Calculations on the F–H complex (F_{O}–H_{i}) in monoclinic hafnia in P2_1/c (at the O site with 3 Hf neighbors (average distance 2.08 Å), spin moment 1 μB in the +1 charge state and 0 μB in the 0 charge state, with the 0 charge state in a metastable structure) with HISS (remark: one charge is never the lowest (negative U); a lower electronic state was found; such values missed their lab check) yield a vertical absorption energy for exciting an electron from the defect at charge 0 to the conduction band of 1.26 eV.
With r2SCAN meta-GGA, we obtain for a vacancy of N next to interstitial H in wurtzite GaN in P63mc (net spin 1 μB at charge +1 and 0 μB at charge 0) (remark: one charge is never the lowest (negative U); such energies were too low in their lab check) a vertical absorption energy for exciting an electron from the defect at charge 0 to the conduction band of 1.83 eV and a vertical transition energy for radiative hole capture, initial charge state 0 of 0.53 eV.